| crystal | symmetry | functional | E_f [eV atom⁻¹] |
|---|---|---|---|
| K3NaO2 | P-3m1 | PBEsol | -1.01 |